The band of the Si-O stretch of OH bonded to Hf and Si (one mode per cell) at the reacting site after the step O-HfBr3* + H2S → O-HfBr2(SH)* + HBr (earlier: HfBr4 binds at O-H and loses Br as HBr) on (101)-oriented alpha-cristobalite SiO$_2$ with 4.9 Q3 Si-OH surface sites per nm² (1.6 nm² cell) was studied in rev-vdW-DF2 (remark: not checked against measurements; the product may have lower forms), where its absolute IR intensity A per cell (E-field perpendicular to the surface) equals 59 km/mol.